Compound & Symmetry & Method & Nearest neighbours (Sr–Ga) [Å] & Nearest neighbours (Ba–Ga) [Å] \\
\hline
Ba2SrGa & Cmcm & r2SCAN+rVV10 & 3.27 & 3.45 \\